compound  functional  remark  barrier height ΦBn [eV]  barrier height ΦBp [eV]
hexagonal CdSe(11-20) contacted by K(110)  r2SCAN+rVV10 with HSE06 band edges  this method failed a lab check: a barrier's change between two metals on one substrate  -0.578  2.04